formula	symmetry	system	functional	remark	result
copper	Fm-3m	Mo_Cu + O_i defect complex, separated by 1.90 Å, 3 host atoms adjacent to both, 3 Cu around O, 108-site supercell	RPBE on rescaled r2SCAN geometries	not checked against measurements	E_b (positive if bound) 0.543 eV
aluminum	Fm-3m	pair of Ti atoms, each substituting for Al,, periodic simulation cell of 108 sites	DFT-r2SCAN	this method missed its lab check on indium's pairs in Cu and Ag	binding energy E_b in the most energetically favorable arrangement identified (positive values indicate attraction) 0.149 eV